r²SCAN+rVV10 predicts that Ag3RuCl6 [R-3m] has a V/N of 25 Å3/atom.
r²SCAN+rVV10 predicts that In3As5F12 [P63mc] has a net magnetic moment μ of 0.0 μ_B/atom.
r²SCAN+rVV10 predicts that Ga2Sn2O5 [P21] has a density of 6.06 g cm⁻³, a decomposition energy ΔEd (compound minus competing phases) of 38 meV/atom and a crystal binding energy relative to isolated atoms of 4.83 eV/atom.
r²SCAN+rVV10 predicts that Y2BiO5 [P21/c] has a ΔHf of -2.9 eV/atom.